Simulation summary

r2SCAN gives yttrium platinum selenide (Y4PtSe3) (Cmmm) a mean Bader basin volume (Y) of 15.8 Å³, a mean Bader basin volume (Pt) of 35.5 Å³ and a mean Bader basin volume (Se) of 32.4 Å³. r2SCAN predicts that ordered Mg0.75Zn0.25Ag (I4/mmm) has a mean Bader basin volume (Mg) of 6.1 Å³, a mean Bader basin volume (Ag) of 26.1 Å³ and a mean Bader basin volume (Zn) of 15.3 Å³. r2SCAN gives iron cobalt tin nitride (FeCo2SnN) (P4/mmm) a mean Bader basin volume (Fe) of 10.2 Å³, a mean Bader basin volume (Co) of 10.8 Å³, a mean Bader basin volume (Sn) of 17.3 Å³ and a mean Bader basin volume (N) of 8.3 Å³. r2SCAN+rVV10 predicts that CsRb2InBi2 intermetallic (Ibam) has a mean Bader basin volume (Cs) of 44.1 Å³, a mean Bader basin volume (Rb) of 34.8 Å³, a mean Bader basin volume (In) of 27.8 Å³ and a mean Bader basin volume (Bi) of 63.6 Å³. r2SCAN gives La5IrIn2 intermetallic (Pbam) a mean Bader basin volume (La) of 27.6 Å³, a mean Bader basin volume (Ir) of 37.3 Å³ and a mean Bader basin volume (In) of 41.9 Å³. r2SCAN gives bismuth vanadium oxide (Bi25VO40) (C2) a mean Bader basin volume (Bi) of 20.2 Å³, a mean Bader basin volume (V) of 7.3 Å³ and a mean Bader basin volume (O) of 14.5 Å³. r2SCAN gives Ca2MgAl (Fm-3m) a mean Bader basin volume (Ca) of 16.4 Å³, a mean Bader basin volume (Mg) of 29.6 Å³ and a mean Bader basin volume (Al) of 48.8 Å³. r2SCAN predicts that MgCoIn4 intermetallic (I4/mcm) has a mean Bader basin volume (Mg) of 6.6 Å³, a mean Bader basin volume (Co) of 18.1 Å³ and a mean Bader basin volume (In) of 25.7 Å³. r2SCAN predicts that Zr4P3S (R-3m) has a mean Bader basin volume (Zr) of 13.8 Å³, a mean Bader basin volume (P) of 23.2 Å³ and a mean Bader basin volume (S) of 23.9 Å³. r2SCAN gives Ca2CuZn3Ga4 intermetallic (P-4m2) a mean Bader basin volume (Ca) of 14.3 Å³, a mean Bader basin volume (Cu) of 17.4 Å³, a mean Bader basin volume (Zn) of 18.8 Å³ and a mean Bader basin volume (Ga) of 20.6 Å³. r2SCAN gives Rh2FeSi (P4/mmm) a mean Bader basin volume (Rh) of 16.0 Å³, a mean Bader basin volume (Fe) of 11.3 Å³ and a mean Bader basin volume (Si) of 8.6 Å³. r2SCAN+rVV10 predicts that Ag6SbBr12 (R-3) has a mean Bader basin volume (Ag) of 20.2 Å³, a mean Bader basin volume (Sb) of 19.0 Å³ and a mean Bader basin volume (Br) of 32.2 Å³. r2SCAN predicts that Mg2TiIr3 intermetallic (Cmmm) has a mean Bader basin volume (Mg) of 4.8 Å³, a mean Bader basin volume (Ti) of 8.5 Å³ and a mean Bader basin volume (Ir) of 23.3 Å³. r2SCAN gives strontium aluminum fluoride (Sr5Al3F19) (I4/m) a mean Bader basin volume (Sr) of 16.6 Å³, a mean Bader basin volume (Al) of 3.0 Å³ and a mean Bader basin volume (F) of 13.7 Å³. r2SCAN+U gives copper cobalt oxide (Cu6CoO8) (Fm-3m) a mean Bader basin volume (Cu) of 13.5 Å³, a mean Bader basin volume (Co) of 8.9 Å³ and a mean Bader basin volume (O) of 11.2 Å³. r2SCAN gives La3MgZn4 (R-3m) a mean Bader basin volume (La) of 25.0 Å³, a mean Bader basin volume (Mg) of 9.3 Å³ and a mean Bader basin volume (Zn) of 28.1 Å³. r2SCAN predicts that FeRh5Ir6 intermetallic (Immm) has a mean Bader basin volume (Fe) of 9.3 Å³, a mean Bader basin volume (Rh) of 13.1 Å³ and a mean Bader basin volume (Ir) of 15.2 Å³. r2SCAN gives ordered ZnSe0.5S0.5 (R3m) a mean Bader basin volume (Zn) of 13.9 Å³, a mean Bader basin volume (Se) of 29.7 Å³ and a mean Bader basin volume (S) of 27.1 Å³. r2SCAN predicts that Zr2Ni2Sn intermetallic (P42/mnm) has a mean Bader basin volume (Zr) of 14.2 Å³, a mean Bader basin volume (Ni) of 16.6 Å³ and a mean Bader basin volume (Sn) of 23.6 Å³. r2SCAN gives ScPd2In3 (Pmc21) a mean Bader basin volume (Sc) of 12.1 Å³, a mean Bader basin volume (Pd) of 22.5 Å³ and a mean Bader basin volume (In) of 20.8 Å³. r2SCAN predicts that V5WMo2 intermetallic (Pbam) has a mean Bader basin volume (V) of 11.4 Å³, a mean Bader basin volume (W) of 19.9 Å³ and a mean Bader basin volume (Mo) of 18.4 Å³. r2SCAN predicts that Ti3Al2O (P4132) has a mean Bader basin volume (Ti) of 11.7 Å³, a mean Bader basin volume (Al) of 18.0 Å³ and a mean Bader basin volume (O) of 10.3 Å³. r2SCAN gives barium strontium americium oxide (BaSrAm2O6) (P21/m) a mean Bader basin volume (Ba) of 23.2 Å³, a mean Bader basin volume (Sr) of 17.8 Å³, a mean Bader basin volume (Am) of 15.7 Å³ and a mean Bader basin volume (O) of 14.9 Å³. r2SCAN+rVV10 predicts that Ba4RhCu2Zn intermetallic (P-6m2) has a mean Bader basin volume (Ba) of 46.5 Å³, a mean Bader basin volume (Rh) of 28.6 Å³, a mean Bader basin volume (Cu) of 22.4 Å³ and a mean Bader basin volume (Zn) of 25.4 Å³. r2SCAN predicts that Zn2InO2(PO4) (C2/c) has a mean Bader basin volume (Zn) of 10.5 Å³, a mean Bader basin volume (In) of 11.7 Å³, a mean Bader basin volume (P) of 2.7 Å³ and a mean Bader basin volume (O) of 13.4 Å³. r2SCAN gives strontium platinum tin silicide (SrPt2SnSi) (P4/nmm) a mean Bader basin volume (Sr) of 17.5 Å³, a mean Bader basin volume (Pt) of 25.6 Å³, a mean Bader basin volume (Sn) of 21.1 Å³ and a mean Bader basin volume (Si) of 12.6 Å³. r2SCAN+rVV10 gives Cs2HgCl2F2 (I4/mmm) a mean Bader basin volume (Cs) of 34.5 Å³, a mean Bader basin volume (Hg) of 18.4 Å³, a mean Bader basin volume (Cl) of 33.3 Å³ and a mean Bader basin volume (F) of 14.8 Å³. r2SCAN predicts that Sr2Zn intermetallic (I4/mmm) has a mean Bader basin volume (Sr) of 30.5 Å³ and a mean Bader basin volume (Zn) of 51.1 Å³. r2SCAN gives HfCu2Zn intermetallic (Fm-3m) a mean Bader basin volume (Hf) of 13.5 Å³, a mean Bader basin volume (Cu) of 14.9 Å³ and a mean Bader basin volume (Zn) of 13.8 Å³. r2SCAN+rVV10 predicts that Ca2Au2Bi intermetallic (Cmmm) has a mean Bader basin volume (Ca) of 14.2 Å³, a mean Bader basin volume (Au) of 27.5 Å³ and a mean Bader basin volume (Bi) of 40.7 Å³. r2SCAN predicts that tantalum nickel silicide (TaNi12Si3) (P4/mmm) has a mean Bader basin volume (Ta) of 11.9 Å³, a mean Bader basin volume (Ni) of 10.7 Å³ and a mean Bader basin volume (Si) of 11.0 Å³. r2SCAN predicts that Sc8CoPt2 intermetallic (C2/m) has a mean Bader basin volume (Sc) of 13.4 Å³, a mean Bader basin volume (Co) of 37.8 Å³ and a mean Bader basin volume (Pt) of 38.8 Å³.